DFT results

1. La5PdCu2 [Fmmm], Zn substituting for Pd, 1 in 4: HSE06 electronic DOS in a window of about ±0.4 eV centered on the Fermi energy 0.976 states/eV per atom
2. In-Ga-Sn compound In₈GaSn₆ [R3̄]: LDA electronic DOS in a window of about ±0.4 eV centered on the Fermi energy 0.471 states/eV per atom
3. zirconium titanium niobium nitride (Zr₃Ti₃NbN₇) [Cm], H_N (site 1 of 7), 1 in 21: HSE06 electronic DOS in a window of about ±0.4 eV centered on the Fermi energy 0.300 states/eV per atom
4. Sc₄SiTe₃ [P2/c], V_Si[0], 32-atom cell: MS-B86bl electronic DOS in a window of about ±0.4 eV centered on the Fermi energy 0.554 states/eV per atom
5. titanium vanadium sulfide (TiVS₃) [P2₁/m]: r2SCAN electronic DOS in a window of about ±0.4 eV centered on the Fermi energy 0.637 states/eV per atom
6. calcium palladium gold silicide (Ca₂Pd₃AuSi₄) [P4̄m2], V_Pd[0] (site 1 of 3), 40-atom cell: HISS electronic DOS in a window of about ±0.4 eV centered on the Fermi energy 0.360 states/eV per atom
7. palladium boride (Pd₂B) [Pnnm], N_B, 1 in 8: MVS electronic DOS in a window of about ±0.4 eV centered on the Fermi energy 0.261 states/eV per atom
8. Pd-Au compound PdAu [C2/m]: r²SCAN+D3(BJ)-ATM electronic DOS in a window of about ±0.4 eV centered on the Fermi energy 0.858 states/eV per atom
9. eta-AuSn4 [Ccce]: vdW-DF3-opt2 electronic DOS in a window of about ±0.4 eV centered on the Fermi energy 0.432 states/eV per atom
10. La-Ir-Co-Pt compound La₆IrCoPt₂ [R3], La_Pt[0] (next to 1 Ir and 6 La), 30-atom cell: r²SCAN+rVV10 electronic DOS in a window of about ±0.4 eV centered on the Fermi energy 0.853 states/eV per atom
11. Ti2Si [I4/mcm]: BLYP electronic DOS in a window of about ±0.4 eV centered on the Fermi energy 0.675 states/eV per atom
12. Ta-Ir compound Ta₈Ir [I4/mmm], Ir_Ta[0] (14-fold site), 27-atom cell: HSEsol electronic DOS in a window of about ±0.4 eV centered on the Fermi energy 0.669 states/eV per atom
13. Sc-Ir-In compound Sc₃Ir₂In₃ [P6̄2m], V_Sc[0], 24-atom cell: HSE06 electronic DOS in a window of about ±0.4 eV centered on the Fermi energy 0.535 states/eV per atom
14. CaYSe2 [R-3m], Cl substituting for Se, 1 in 14: PBEsol electronic DOS in a window of about ±0.4 eV centered on the Fermi energy 0.369 states/eV per atom
15. Zr-Ti-Zn-Ga compound ZrTiZnGa [I4̄m2]: HSE06 electronic DOS in a window of about ±0.4 eV centered on the Fermi energy 0.602 states/eV per atom
16. Sn₂TaS₄Se₂ [P3̄m1], Snᵢ[0], 36-atom cell: r²SCAN+D3(BJ) electronic DOS in a window of about ±0.4 eV centered on the Fermi energy 0.250 states/eV per atom
17. Ba2ZnAl2 [C2/m], Au substituting for Zn, 1 in 7: HSE06 electronic DOS in a window of about ±0.4 eV centered on the Fermi energy 0.636 states/eV per atom
18. Ba-Ga-Al-Sn compound Ba₅Ga₂Al₃Sn [P6̄m2], Cu_Ga, 1 in 6: HSE06 electronic DOS in a window of about ±0.4 eV centered on the Fermi energy 0.302 states/eV per atom
19. Y-Pt-Pd compound YPt₂Pd [P4/mmm]: HISS electronic DOS in a window of about ±0.4 eV centered on the Fermi energy 0.390 states/eV per atom
20. Y-Rh-Bi compound YRhBi₂ [C2/m]: PBEsol electronic DOS in a window of about ±0.4 eV centered on the Fermi energy 0.687 states/eV per atom
21. tungsten molybdenum aluminum nitride (WMo₂AlN₄) [P3m1], V_N[0] (next to 1 Mo and 3 W), 32-atom cell: r2SCAN electronic DOS in a window of about ±0.4 eV centered on the Fermi energy 0.455 states/eV per atom
22. Sr-Ir-Pt-Ga compound Sr₂Ir₃PtGa₄ [P4̄m2], Ptᵢ[0], 30-atom cell: HSE06 electronic DOS in a window of about ±0.4 eV centered on the Fermi energy 0.288 states/eV per atom
23. Ba-Y-Ag-Bi compound Ba₂YAg₃Bi₄ [P4̄m2], Bi_Ag[0] (4-fold site), 30-atom cell: rev-vdW-DF2 electronic DOS in a window of about ±0.4 eV centered on the Fermi energy 0.339 states/eV per atom
24. La-Pt-Ni compound La₃Pt₈Ni [R3̄m], Zr_La (20-fold site), 1 in 12: SOGGA electronic DOS in a window of about ±0.4 eV centered on the Fermi energy 0.695 states/eV per atom
25. L12 titanium trialuminide, Sn_Ti, 1 in 8: r2SCAN electronic DOS in a window of about ±0.4 eV centered on the Fermi energy 0.519 states/eV per atom
26. tantalum molybdenum silicide (TaMoSi) [P6̄2m], Re_Mo, 1 in 9: r²SCAN-L electronic DOS in a window of about ±0.4 eV centered on the Fermi energy 0.325 states/eV per atom
27. AlV₄C₂P [P6̄m2], Si_C, 1 in 8: PBEsol electronic DOS in a window of about ±0.4 eV centered on the Fermi energy 0.535 states/eV per atom
28. Ti-Pd compound Ti₃Pd₄ [R3̄], Cu_Pd (8-fold site), 1 in 16: HSE06 electronic DOS in a window of about ±0.4 eV centered on the Fermi energy 0.563 states/eV per atom
29. Pd-Al compound Pd₃Al [I4/mcm], Ge_Al, 1 in 8: PBEsol electronic DOS in a window of about ±0.4 eV centered on the Fermi energy 0.562 states/eV per atom
30. Ru-Rh compound Ru₃Rh [P6̄m2]: r2SCAN electronic DOS in a window of about ±0.4 eV centered on the Fermi energy 0.913 states/eV per atom
31. Rh2NiZn4 [I4/mmm], Au substituting for Zn, 1 in 16: PBEsol electronic DOS in a window of about ±0.4 eV centered on the Fermi energy 0.332 states/eV per atom
32. Ba2PdAu3Ga4 [P-4m2], neutral Ba vacancy, 30-atom cell: PBEsol electronic DOS in a window of about ±0.4 eV centered on the Fermi energy 0.511 states/eV per atom